Q: What does optB88-vdW//rev-vdW-DF2 give for the reaction Ti(CH3)2(Cp)* → Ti(CH3)2* + (Cp)* on Si-terminated C49-TiSi2(021) (axes a < c < b) (remark: the same calculation in rev-vdW-DF2 missed its lab check)?
A: The forward activation barrier from the adsorbed reactant is 1.63 eV.

Q: What does r²SCAN+rVV10//rev-vdW-DF2 give for the reaction Ti(N(CH3)2)2* → Ti(N(CH3)2)* + N(CH3)2* on Al-terminated γ-TiAl(110) (remark: the same calculation in rev-vdW-DF2 missed its lab check; the energy of spin polarization is rev-vdW-DF2's; the slab's lower magnetic state isn't used)?
A: The forward activation barrier from the adsorbed reactant is 1.25 eV.

Task: estimate the RPBE//rev-vdW-DF2 result for the reaction SiH2Cl2* → SiHCl2* + H* on Si-terminated ZrSi2(021) (axes c < a < b) (remark: the reactant is unbound in this method, so this means little).
Answer: forward activation barrier from the adsorbed reactant 0.16 eV

Task: estimate the optB88-vdW//rev-vdW-DF2 result for c-C5H5(a) → c-[CCHCHCHCH](a) + H(a) on CoSi2(111) (Si-terminated) (remark: the same calculation in rev-vdW-DF2 missed its lab check).
Answer: forward activation barrier from the adsorbed reactant 0.81 eV

Task: estimate the optB88-vdW//rev-vdW-DF2 result for the reaction C6H6* → cyclo[CCHCHCHCHCH]* + H* on Mo(110) (remark: the same calculation in rev-vdW-DF2 missed its lab check).
Answer: forward activation barrier from the adsorbed reactant 0.89 eV and saddle-point energy with respect to the gaseous reactant -1.44 eV

Task: estimate the r²SCAN+rVV10//rev-vdW-DF2 result for the reaction SiH4* → SiH3* + H* on Ni/Si-terminated NiSi(111) precovered with 1.9 acac per nm² (1.54 nm² cell, acac: acetylacetonate) (remark: the same calculation in rev-vdW-DF2 missed its lab check on clean surfaces' barriers).
Answer: forward activation barrier from the adsorbed reactant 0.19 eV, reverse Ea relative to isolated adsorbed products 1.43 eV and saddle-point energy with respect to the gaseous reactant -0.14 eV

Task: estimate the RPBE//rev-vdW-DF2 result for SiH3SiH(ads) → SiH3(ads) + SiH(ads) on IrSi(011) with Si termination, axes b < a < c.
Answer: forward activation barrier from the adsorbed reactant 0.59 eV

Task: estimate the r²SCAN+rVV10//rev-vdW-DF2 result for CF3CO* → CF2CO* + F* on Ru(0001) (remark: the same calculation in rev-vdW-DF2 missed its lab check).
Answer: forward activation barrier from the adsorbed reactant 0.79 eV

Q: What does r²SCAN+rVV10//rev-vdW-DF2 give for the reaction HCOOH* → HCO* + OH* on Ir(111) (remark: the same calculation in rev-vdW-DF2 missed its lab check)?
A: The forward activation barrier from the adsorbed reactant is 0.32 eV and the saddle-point energy with respect to the gaseous reactant is -0.65 eV.

Q: What does RPBE//rev-vdW-DF2 give for the reaction CH3CH2CHC* → CH3CHCHC* + H* on Si-terminated TiSi(210) (axes b < c < a)?
A: The forward activation barrier from the adsorbed reactant is 0.45 eV.

Task: estimate the optB88-vdW//rev-vdW-DF2 result for Ta(NH3)Cl2* dissociation into TaCl2* + NH3* on the nitrogen-terminated (10-11) surface of ε-TaN (remark: the same calculation in rev-vdW-DF2 missed its lab check; the barrier may be too low, as DFT didn't follow the whole path).
Answer: forward activation barrier from the adsorbed reactant 0.42 eV

Task: estimate the RPBE//rev-vdW-DF2 result for the reaction Al(CH3)ClI* → Al(CH3)I* + Cl* on Al/Sc-terminated Al3Sc(111).
Answer: forward activation barrier from the adsorbed reactant 0.33 eV and saddle-point energy with respect to the gaseous reactant -0.75 eV